Computed values

Compound; Space group; Method; Formation enthalpy [eV atom⁻¹]
ScBC3; Pbam, No. 55; PBE; -0.3
Zr2Mn4BeN2; Ama2; r²SCAN+rVV10; -0.9